| Compound | System | Method | Remark | Calculated energy gap of the pure host crystal [eV] |
|---|---|---|---|---|
| hexagonal ZnO (P63mc) with Re substituting for 2.78% of the Zn atoms (1.2×10²¹ cm⁻³) | periodic neutral doping, host r2SCAN lattice, site symmetry 1, without spin-orbit coupling | DFT (r2SCAN) | not checked against measurements | 1.232 |